DFT results

TaAu2 in Immm, orthorhombic
functional: r2SCAN
D_calc: 18.57 g cm⁻³
energy above the convex hull of competing phases: 44 meV per atom
cohesive energy: 4.99 eV atom⁻¹
electronic density of states at the Fermi level N(EF): 0.33 per eV per atom

BaCr(PO4)2 in C2/m
functional: r2SCAN+U
calculated Eg: 0.18 eV

Zn(BF4)F in C2/c, monoclinic
functional: r2SCAN+rVV10
D_calc: 3.53 g cm⁻³
energy above the convex hull of competing phases: 2 meV per atom
cohesive energy: 4.65 eV atom⁻¹

Zn7Be8RhS16 in P1, triclinic
functional: r2SCAN
calculated Eg: 0.79 eV

ScVO4 in P2/c
functional: r2SCAN+U
magnetization M: 0.00 μ_B/atom

Sb3AsTe3 in R-3m, rhombohedral
functional: r2SCAN+D4
equilibrium crystal shape (ECS) elongation: 1
flatness of the Wulff construction: 2.63
fraction of the Wulff shape covered by the predominant {hkl} family: 50 %
Wulff-shape surface energy Σγ_hkl A_hkl/ΣA_hkl: 0.25 J m⁻²
formation energy of a 5 nm nanoparticle: 0.004 eV atom⁻¹
degree of sphericity of the equilibrium crystal habit: 0.79

Sr3Sc4O9 in R3, rhombohedral
functional: a learned potential, on slabs that it relaxed and DFT didn't
mean surface energy γ of the equilibrium morphology (slabs relaxed by ML force field, not by DFT): 1.24 J m⁻²
area fraction of the dominant facet family in the Wulff shape (MLIP-relaxed slabs, no DFT relaxation): 56 %
flatness of the Wulff construction from slabs optimized with a machine-learned interatomic potential and not with DFT: 1
Wulff shape elongation (MLIP-relaxed slabs, no DFT relaxation): 1.08
sphericity of the equilibrium crystal shape from slabs relaxed with a machine-learning potential rather than DFT: 0.917

Hg3CdS4 in I-42m, tetragonal
functional: HSE06
calculated minimum direct energy gap: 0.82 eV
calculated band gap including spin-orbit coupling: 0.80 eV

LaYTe3 in Cmcm, orthorhombic
functional: HSE06 with spin-orbit coupling where it matters, at 300 K
density of states effective mass of holes calculated with the HSE06 hybrid functional: 0.38 m₀

PbZn31O16S16 in C2
functional: r2SCANh
calculated band gap including spin-orbit coupling: 1.96 eV
D_calc: 5.05 g cm⁻³
energy above the convex hull of competing phases: 87 meV per atom

MnRh6Zn5 in Cmmm, (110) surface
functional: r2SCAN
surface energy per unit area: 2.14 J m⁻²

CaY2Te4 in P2/m
functional: r2SCANh
calculated Eg: 1.44 eV